{"compound": "rhombohedral RbBr", "space_group": "No. 160", "expt.": "RbBr (rocksalt, Fm-3m): band gap = 7.4 eV", "method": "GW (G0W0@PBE)", "computed bandgap energy [eV]": 6.5}
{"compound": "trigonal Y₃GeTe₂", "space_group": "No. 164", "system": "neutral B in an interstitial position, 24-atom simulation cell, with respect to the elemental phases", "method": "DFT-PBEsol", "ΔE_f [eV]": 2.6}
{"compound": "orthorhombic Ca₂Zn₂CuAl", "space_group": "No. 63", "method": "DFT-PBEsol", "incompressibility [GPa]": 61}
{"compound": "ordered AlTe₀.₅Se₀.₅", "system": "sheet", "method": "HSE06@PBE", "electron affinity (EA) [eV]": 3.1}
{"compound": "Ge", "space_group": "P43212", "system": "(100) surface, 14.8 Å film, hydrogen-capped", "method": "optB88-vdW", "ionization energy [eV]": 5.0}
{"compound": "trigonal Ta₄Al₂CN(112̄0) surface", "space_group": "No. 164", "system": "t_film = 6.0 Å", "method": "r2SCAN+SOC", "density of states within about 0.2 eV of the Fermi energy [states/eV per atom]": 0.584}
{"compound": "Y2CuTe", "space_group": "Cmcm", "method": "DFT (LDA)", "remark": "doubtful: it includes the strain energy of another functional's geometry", "formation energy [eV/atom]": -0.8}
{"compound": "rhombohedral La₆Ir₂CoAu", "space_group": "No. 146", "method": "DFT (r2SCAN)", "density of states within about 0.4 eV of the Fermi energy [states/eV per atom]": 0.778}
{"compound": "La2Pd4As3P", "space_group": "P-4m2", "system": "neutral Pd vacancy (site 2 of 3), 40-atom cell, from the pure elements", "method": "PET-MAD-S 1.6 (machine-learned potential)", "ΔE_f [eV]": 0.9}
{"compound": "Cs2PdTe2", "space_group": "Immm", "system": "(010) surface, 8.2 Å film", "method": "r2SCAN+SOC", "remark": "doubtful: it includes the strain energy of another functional's geometry", "surface energy σ [J/m2]": 0.3}
{"compound": "monoclinic Au₇AgIn₂Sn₂", "space_group": "No. 12", "system": "substitutional Ga on the Sn site, 1/4 substitution", "method": "DFT-PBEsol", "ΔE_sub [eV]": 0.3}
{"compound": "rhombohedral Y₆BiO₁₂", "space_group": "No. 148", "method": "AM05", "density of states within about 0.4 eV of the Fermi energy [states/eV per atom]": 0.587}
{"compound": "CuAu-ordered CuInS2", "space_group": "P-4m2", "expt.": "CuInS2 (tetragonal, I-42d): band gap = 1.5 eV (direct)", "method": "r2SCAN+rVV10", "computed largest energy gap near the Fermi level [eV]": 0.331, "computed E_gap (HOMO-LUMO) [eV]": 0.331}
{"compound": "trigonal Ca₃Au₂Zn₂Sb₄", "space_group": "No. 164", "system": "neutral Ca-site vacancy (12-fold site), 44-atom simulation cell, with respect to the elemental phases", "method": "r2SCAN+D3(BJ)", "remark": "doubtful", "ΔE_f [eV]": 3.2}
{"compound": "CoPtNi3Cu2Al7", "space_group": "Amm2", "method": "DFT-PBEsol", "magnetization M [μB per atom]": 0.0}
{"compound": "orthorhombic CrPt₅", "space_group": "No. 38", "system": "substitutional Ni on the Cr site, 1/6 substitution", "method": "PET-OMat-S (machine-learned potential)", "ΔE_sub [eV]": 0.7}